Relaxed structures from a DFT study of an ordered monolayer of the sulfonic acid C8H18O3S (R-SO3H → RSO3* + ½ H2, R = octyl) on bare Pt(111)

They can include metastable forms, forms that only their symmetry keeps from distorting, and reference structures, such as a clean host or a free molecule. Many lattices were held, and may come from another functional. Learned potentials proposed many of the starting structures, and made any amorphous part.

A slab (8 C, 17 H, 3 O, 12 Pt and 1 S atoms), relaxed in rev-vdW-DF2 with the first 6 atoms held:
41
Lattice="-4.1634 2.4037 0 0 -4.8075 0 0 0 42" pbc="T T F"
Pt 0 -3.205 1
Pt -1.388 -0.801 1
Pt -2.776 1.603 1
Pt -2.776 -1.603 3.266
Pt 0 -1.603 3.266
Pt -1.388 0.801 3.266
Pt -0.019 -4.411 5.581
Pt -1.369 -2.006 5.577
Pt -2.775 0.395 5.57
Pt -2.766 -2.155 7.894
Pt -0.011 -2.151 7.905
Pt -1.358 0.251 7.921
O -4.025 0.191 10.061
O -1.547 0.188 10.119
O -2.794 -2.539 10.638
S -2.796 0.807 10.655
H -2.802 -0.857 12.258
C -2.87 0.239 12.346
H -0.849 -2.029 12.422
H -1.962 0.626 12.838
C -4.151 0.68 13.042
H -0.018 -0.62 13.1
H -0.036 -3.433 14.367
C -0.09 -2.33 14.443
H -2.247 -2.246 14.587
H -3.376 0.375 15.047
C -1.366 -1.945 15.186
H -1.422 -0.842 15.273
H -1.394 -3.673 16.485
C -1.452 -2.571 16.577
H -3.606 -2.493 16.769
H -0.563 -2.275 17.166
C -2.712 -2.199 17.352
H -2.768 -1.098 17.453
H -2.736 0.868 18.628
C -2.773 -2.84 18.738
H -0.77 -0.316 18.999
H -1.866 -2.564 19.305
C -4.011 -2.449 19.538
H -4.04 -1.361 19.715
H -4.035 1.86 20.519

A slab (8 C, 17 H, 3 O, 12 Pt and 1 S atoms), relaxed in rev-vdW-DF2 with the first 6 atoms held:
41
Lattice="-4.1634 2.4037 0 0 -4.8075 0 0 0 42" pbc="T T F"
Pt 0 -3.205 1
Pt -1.388 -0.801 1
Pt -2.776 1.603 1
Pt -2.776 -1.603 3.266
Pt 0 -1.603 3.266
Pt -1.388 0.801 3.266
Pt -4.153 -2.01 5.566
Pt -1.385 -2.01 5.595
Pt -2.784 0.389 5.562
Pt -2.765 -2.173 7.9
Pt -0.012 -2.162 7.915
Pt -1.373 0.234 7.895
O -2.858 -2.299 10.059
O -4.091 0.349 10.126
O -1.669 0.404 10.625
S -2.935 1.133 10.652
H -0.201 -0.429 12.258
C -3.381 1.486 12.344
H -2.193 -1.533 12.413
H -3.498 0.508 12.84
C -2.357 -2.43 13.036
H -1.386 -2.956 13.091
C -2.828 -2.036 14.437
H -3.811 -1.532 14.362
H -1.681 -0.206 14.582
H -3.004 -2.946 15.042
C -1.857 -1.122 15.18
H -0.872 -1.622 15.264
H -3.34 -0.239 16.484
C -2.355 -0.738 16.573
H -1.216 -3.715 16.77
H -2.539 -1.659 17.159
C -1.403 0.167 17.35
H -0.418 -0.332 17.443
H -2.896 1.05 18.637
C -1.923 0.533 18.741
H -0.745 -2.458 19.008
H -2.134 -0.395 19.304
C -0.962 -3.399 19.54
H 0 -3.914 19.704
H -1.376 -3.138 20.529

A slab (8 C, 17 H, 3 O, 12 Pt and 1 S atoms), relaxed in rev-vdW-DF2 with the first 6 atoms held:
41
Lattice="-4.1634 2.4037 0 0 -4.8075 0 0 0 42" pbc="T T F"
Pt 0 -3.205 1
Pt -1.388 -0.801 1
Pt -2.776 1.603 1
Pt -2.776 -1.603 3.266
Pt 0 -1.603 3.266
Pt -1.388 0.801 3.266
Pt -4.154 -2.059 5.56
Pt -1.384 -2.058 5.593
Pt -2.788 0.349 5.564
Pt -2.774 -2.237 7.899
Pt -0.021 -2.247 7.917
Pt -1.384 0.159 7.885
O -2.876 -2.172 10.06
O -4.109 -0.012 10.11
S -2.961 -0.798 10.657
O -1.695 -0.072 10.656
H -0.262 -4.034 12.242
C -3.443 -1.142 12.341
H -2.252 -2.929 12.445
H -3.567 -0.159 12.825
C -2.431 -2.027 13.058
H -1.462 -1.5 13.129
H -3.911 1.893 14.362
C -2.927 -2.413 14.452
H -1.784 0.565 14.619
H -3.112 -1.5 15.05
C -1.971 -3.327 15.213
H -0.988 -2.827 15.315
H -3.478 0.6 16.488
C -2.495 1.098 16.597
H -1.363 -0.735 16.815
H -2.69 -2.789 17.179
C -1.56 0.19 17.391
H -0.578 -4.121 17.507
H -3.083 -0.688 18.644
C -2.111 -0.176 18.77
H -0.942 -1.993 19.056
H -2.33 0.752 19.328
C -1.17 -1.055 19.587
H -0.213 -0.543 19.777
H -1.607 -1.319 20.564

A slab (16 C, 34 H, 6 O, 28 Pt and 2 S atoms), relaxed in rev-vdW-DF2 with the first 14 atoms held:
86
Lattice="-9.7146 -2.4037 0 0 -4.8075 0 0 0 42" pbc="T T F"
Pt -6.939 -5.609 1
Pt -4.163 -5.609 1
Pt -8.327 -3.205 1
Pt -5.551 -3.205 1
Pt -2.776 -3.205 1
Pt 0 -3.205 1
Pt -1.388 -0.801 1
Pt -8.327 -6.41 3.266
Pt -6.939 -4.006 3.266
Pt -4.163 -4.006 3.266
Pt -1.388 -4.006 3.266
Pt -5.551 -1.603 3.266
Pt -2.776 -1.603 3.266
Pt 0 -1.603 3.266
Pt -8.301 -4.433 5.564
Pt -5.545 -4.438 5.594
Pt -2.775 -4.436 5.573
Pt -0.001 -4.433 5.601
Pt -6.96 -2.036 5.555
Pt -4.147 -2.031 5.557
Pt -1.403 -2.028 5.556
Pt -6.96 -4.62 7.927
Pt -4.207 -4.618 7.901
Pt -1.345 -4.621 7.926
Pt -8.32 -2.182 7.935
Pt -5.55 -2.225 7.861
Pt -2.768 -2.219 7.908
Pt -0.007 -2.202 7.873
O -6.936 -4.748 10.085
O -4.055 -4.584 10.105
O -8.188 -2.111 10.101
O -2.79 -2.444 10.169
O -1.572 -4.594 10.265
S -2.834 -3.876 10.586
S -7.597 -5.803 10.919
H -9.527 -4.44 10.948
C -9.002 -5.033 11.721
O -6.717 -6.299 11.957
H -9.641 -5.887 12
H -4.315 -2.136 12.224
C -3 -3.846 12.36
H -5.146 -3.649 12.563
H -7.97 -3.349 12.61
H -3.011 -4.904 12.673
H -2.07 -3.374 12.718
C -4.239 -3.07 12.804
C -8.592 -4.2 12.932
H -0.766 -0.745 12.997
H -7.968 -4.819 13.601
C -0.109 -1.303 13.691
H -0.699 -2.176 14.039
H -5.401 -5.783 14.136
C -4.169 -2.744 14.299
H -3.216 -2.217 14.51
H -8.934 -6.742 14.566
H -6.284 -2.41 14.637
C -5.329 -1.871 14.781
H -4.137 -3.68 14.891
C -9.486 -2.834 14.901
H -1.716 -4.295 15.014
H -8.793 -3.385 15.567
C -1.013 -4.821 15.689
H -1.55 -0.922 16.029
H -6.392 -4.463 16.059
C -5.185 -1.442 16.241
H -4.222 -5.716 16.372
H -7.287 -5.885 16.608
H -0.177 -3.025 16.564
C -6.324 -5.35 16.72
C -0.723 -3.93 16.896
H -2.658 -2.973 16.949
H -5.126 -2.337 16.891
H -0.04 -4.459 17.59
C -1.99 -3.512 17.645
H -2.543 -4.418 17.956
H -7.418 -3.111 18.004
C -6.165 -4.889 18.17
H -5.208 -4.342 18.273
H -8.277 -4.551 18.596
C -7.32 -4.006 18.641
H -1.169 -1.719 18.582
H -6.081 -5.775 18.826
C -1.71 -2.638 18.867
H -2.641 -2.336 19.371
H -1.087 -3.174 19.603
H -7.178 -3.665 19.679

A slab (16 C, 34 H, 6 O, 28 Pt and 2 S atoms), relaxed in rev-vdW-DF2 with the first 14 atoms held:
86
Lattice="-9.7146 -2.4037 0 0 -4.8075 0 0 0 42" pbc="T T F"
Pt -6.939 -5.609 1
Pt -4.163 -5.609 1
Pt -8.327 -3.205 1
Pt -5.551 -3.205 1
Pt -2.776 -3.205 1
Pt 0 -3.205 1
Pt -1.388 -0.801 1
Pt -8.327 -6.41 3.266
Pt -6.939 -4.006 3.266
Pt -4.163 -4.006 3.266
Pt -1.388 -4.006 3.266
Pt -5.551 -1.603 3.266
Pt -2.776 -1.603 3.266
Pt 0 -1.603 3.266
Pt -5.381 -4.884 5.547
Pt -2.613 -4.913 5.53
Pt -9.544 -2.49 5.537
Pt -1.223 -2.506 5.514
Pt -8.165 -4.913 5.621
Pt -6.787 -2.526 5.558
Pt -4.008 -2.478 5.604
Pt -6.445 -5.903 7.839
Pt -2.26 -3.492 7.83
Pt -0.924 -1.103 7.82
Pt -9.222 -5.914 7.909
Pt -7.845 -3.504 7.923
Pt -5.032 -3.514 7.898
Pt -3.66 -1.11 7.916
O -9.525 -6.198 10.031
O -5.064 -3.58 10.021
O -3.42 -5.47 10.068
O -7.89 -3.286 10.067
S -8.964 -2.548 10.829
S -4.307 -4.566 10.878
H -2.472 -3.122 11.182
O -0.279 -1.013 11.362
H -7.351 -5.897 11.66
O -5.192 -5.298 11.762
C -3.238 -3.527 11.868
C -8.089 -6.548 12.156
H -3.898 -2.696 12.177
H -8.853 -5.914 12.639
H -6.705 -3.344 12.575
H -1.981 -5.078 12.684
C -2.639 -4.275 13.054
C -7.424 -2.713 13.126
H -1.12 -2.752 13.35
H -3.449 -4.748 13.637
H -8.181 -3.39 13.565
H -6.006 -6.027 13.759
C -1.842 -3.329 13.958
C -6.698 -1.936 14.23
H -2.525 -2.581 14.408
H -0.414 -4.819 14.602
H -5.239 -3.489 14.622
H -7.43 -6.139 14.799
C -1.105 -4.087 15.063
C -5.913 -2.823 15.196
H -9.328 -4.965 15.432
H -1.832 -4.688 15.645
H -4.384 -1.359 15.623
H -6.604 -3.494 15.746
C -0.326 -3.179 16.014
C -5.095 -1.996 16.188
H -1.021 -2.463 16.494
H -8.593 -2.272 16.609
H -5.766 -6.1 16.718
H -3.645 -3.527 16.688
C -9.28 -6.357 17.091
C -4.324 -2.826 17.212
H -7.772 -4.853 17.456
H -2.811 -1.336 17.616
H -0.28 -4.568 17.675
H -5.031 -3.462 17.782
C -8.487 -5.462 18.043
C -3.517 -1.968 18.189
H -9.174 -4.74 18.523
H -2.051 -3.49 18.733
H -7.032 -2.16 18.658
H -4.199 -1.266 18.703
C -7.737 -6.252 19.114
C -2.75 -2.792 19.222
H -8.436 -6.831 19.74
H -7.16 -5.59 19.78
H -3.44 -3.394 19.838
H -2.167 -2.152 19.902

A slab (16 C, 34 H, 6 O, 28 Pt and 2 S atoms), relaxed in rev-vdW-DF2 with the first 14 atoms held:
86
Lattice="-9.7146 -2.4037 0 0 -4.8075 0 0 0 42" pbc="T T F"
Pt -6.939 -5.609 1
Pt -4.163 -5.609 1
Pt -8.327 -3.205 1
Pt -5.551 -3.205 1
Pt -2.776 -3.205 1
Pt 0 -3.205 1
Pt -1.388 -0.801 1
Pt -8.327 -6.41 3.266
Pt -6.939 -4.006 3.266
Pt -4.163 -4.006 3.266
Pt -1.388 -4.006 3.266
Pt -5.551 -1.603 3.266
Pt -2.776 -1.603 3.266
Pt 0 -1.603 3.266
Pt -2.8 -4.422 5.544
Pt -9.687 -6.826 5.553
Pt -8.326 -4.42 5.571
Pt -5.565 -4.412 5.59
Pt -6.932 -2.008 5.593
Pt -4.164 -2.018 5.567
Pt -1.385 -2.022 5.577
Pt -6.931 -4.584 7.924
Pt -4.152 -4.593 7.88
Pt -1.391 -4.596 7.857
Pt -8.364 -2.189 7.92
Pt -5.586 -2.18 7.918
Pt -2.749 -2.193 7.898
Pt -0.037 -2.192 7.919
O -4.087 -4.752 10.06
O -7.121 -4.522 10.228
O -8.383 -2.383 10.194
O -2.833 -2.089 10.182
O -9.607 -4.535 10.257
O -5.312 -2.095 10.286
S -8.364 -3.81 10.616
S -4.069 -1.353 10.562
H -2.708 -4.175 11.996
C -3.95 -1.103 12.318
C -8.354 -3.744 12.409
H -7.11 -1.99 12.439
H -1.817 -0.819 12.464
H -4.897 -5.416 12.59
C -2.737 -5.051 12.668
H -8.378 -4.794 12.748
H -6.23 -3.488 12.723
H -9.315 -3.27 12.67
H -3.924 -2.102 12.784
C -7.169 -2.959 12.967
H -1.63 -2.793 13.82
C -2.788 -4.597 14.124
H -3.751 -4.079 14.309
H -0.676 -4.179 14.352
H -6.114 -5.733 14.486
C -1.643 -3.661 14.507
C -7.293 -2.735 14.48
H -8.261 -2.24 14.695
H -2.79 -5.474 14.8
H -5.191 -2.38 14.875
H -7.329 -3.707 15.009
C -6.162 -1.877 15.051
H -0.595 -1.364 15.712
C -1.744 -3.185 15.954
H -2.718 -2.676 16.099
H -9.357 -5.156 16.24
C -0.618 -2.246 16.381
C -6.304 -6.366 16.539
H -5.124 -4.552 16.459
H -1.765 -4.062 16.628
H -7.276 -5.866 16.715
H -4.207 -1.179 16.925
C -5.179 -5.476 17.07
H -6.34 -2.499 17.122
H -9.282 -2.364 17.623
C -0.747 -1.784 17.832
H -1.721 -1.274 17.96
H -8.355 -3.767 18.189
C -9.33 -3.259 18.265
H -4.11 -3.29 18.447
C -5.335 -5.095 18.542
H -0.781 -2.668 18.495
H -6.3 -4.574 18.681
H -3.229 -4.733 18.991
C -4.197 -4.209 19.051
H -5.396 -6.013 19.154
H -9.451 -2.921 19.307
H -4.351 -3.911 20.099

A slab (8 C, 17 H, 3 O, 16 Pt and 1 S atoms), relaxed in rev-vdW-DF2 with the first 8 atoms held:
45
Lattice="-5.5512 0 0 0 -4.8075 0 0 0 42" pbc="T T F"
Pt -2.776 -3.205 1
Pt 0 -3.205 1
Pt -4.163 -0.801 1
Pt -1.388 -0.801 1
Pt -4.163 -4.006 3.266
Pt -1.388 -4.006 3.266
Pt -2.776 -1.603 3.266
Pt 0 -1.603 3.266
Pt -4.173 -2.45 5.535
Pt -2.768 -0.039 5.53
Pt -0.007 -0.022 5.548
Pt -1.379 -2.415 5.581
Pt -2.8 -3.284 7.82
Pt -4.152 -0.888 7.811
Pt -5.546 -3.299 7.886
Pt -1.401 -0.888 7.901
O -0.121 -3.341 10.009
O -1.422 -0.681 10.047
H -4.321 -1.075 10.689
S -0.648 -4.48 10.86
C -4.725 -0.454 11.512
H -4.024 -4.426 11.682
O -1.452 -3.983 11.954
H -3.101 -2.327 12.559
H -0.107 -2.093 12.586
C -4.972 -1.253 12.787
C -3.637 -1.758 13.341
H -5.471 -0.606 13.531
H -2.989 -0.89 13.571
H -1.889 -3.623 14.329
H -4.414 -3.51 14.355
C -3.786 -2.629 14.589
C -2.433 -3.09 15.131
H -1.818 -2.201 15.372
H -4.335 -2.07 15.374
H -0.65 -0.206 16.018
H -3.152 -0.063 16.136
C -2.52 -3.99 16.363
C -1.146 -4.463 16.841
H -0.507 -3.582 17.04
H -3.034 -3.453 17.185
H -1.827 -1.433 17.909
C -1.208 -0.537 18.087
H -0.207 -0.877 18.395
H -1.653 -4.798 18.935

A slab (8 C, 17 H, 3 O, 16 Pt and 1 S atoms), relaxed in rev-vdW-DF2 with the first 8 atoms held:
45
Lattice="2.7756 4.8075 0 -2.7756 4.8075 0 0 0 42" pbc="T T F"
Pt 0 1.603 1
Pt -1.388 4.006 1
Pt 1.388 4.006 1
Pt 0 6.41 1
Pt 0 3.205 3.266
Pt -1.388 5.609 3.266
Pt 1.388 5.609 3.266
Pt 0 8.012 3.266
Pt 1.375 2.702 5.545
Pt -0.031 0.3 5.574
Pt -1.355 2.733 5.582
Pt 0.012 5.139 5.561
Pt -0.005 2.458 7.942
Pt -1.397 4.839 7.871
Pt 1.401 4.837 7.928
Pt 0.004 7.229 7.861
O 0.259 2.437 10.1
O 1.077 4.812 10.056
S 0.729 3.617 10.919
H 0.096 7.463 10.886
C -0.508 7.931 11.686
O -0.226 3.982 11.939
H -0.019 8.879 11.968
H -1.198 6.073 12.552
H 1.32 6.264 12.754
C -0.708 7.004 12.882
C 0.642 6.674 13.527
H 1.402 2.684 13.616
H 1.118 7.61 13.874
H 0.075 4.749 14.325
H 2.595 5.04 14.499
C 0.539 5.685 14.687
C 1.906 5.377 15.3
H -0.137 6.088 15.465
H -0.429 1.505 15.7
H 1.458 3.378 16.002
H -1.603 3.745 16.196
C 1.876 4.321 16.406
C -2.294 4.049 17.004
H 1.183 4.641 17.208
H -1.886 4.994 17.411
H 0.083 6.832 17.713
C 0.469 7.79 18.099
H -1.296 2.799 18.498
H -0.176 8.092 18.941

A slab (8 C, 17 H, 3 O, 16 Pt and 1 S atoms), relaxed in rev-vdW-DF2 with the first 8 atoms held:
45
Lattice="2.7756 4.8075 0 -2.7756 4.8075 0 0 0 42" pbc="T T F"
Pt 0 1.603 1
Pt -1.388 4.006 1
Pt 1.388 4.006 1
Pt 0 6.41 1
Pt 0 3.205 3.266
Pt -1.388 5.609 3.266
Pt 1.388 5.609 3.266
Pt 0 8.012 3.266
Pt -0.01 0.461 5.593
Pt -1.366 2.881 5.567
Pt 1.37 2.869 5.568
Pt 0.005 5.296 5.576
Pt 0.006 2.778 7.932
Pt -1.397 5.176 7.928
Pt 1.42 5.166 7.926
Pt 0.009 7.561 7.881
O 1.287 5.068 10.121
O 0.032 2.916 10.201
O -1.173 5.073 10.447
S 0.088 4.339 10.645
H -0.419 8.205 11.934
C 0.432 4.276 12.396
H 1.225 2.291 12.728
C 1.592 3.333 12.729
H 0.666 5.321 12.654
H -0.508 3.992 12.893
H 1.167 7.23 13.78
H -0.059 9.498 13.969
C -0.556 8.513 14.076
C 0.454 7.486 14.589
H 1.431 3.849 14.84
H -0.073 6.543 14.833
H 0.167 1.868 15.532
H -1.014 4.104 15.553
C -1.543 3.165 15.812
C -0.534 2.148 16.343
H 1.713 6.021 16.619
H 0.523 8.242 16.617
H 0.792 3.582 17.27
H -0.794 6.14 17.285
C 0.262 2.651 17.548
C -1.511 6.429 18.071
H -0.44 2.933 18.355
H -2.024 5.51 18.401
H -0.935 6.817 18.925
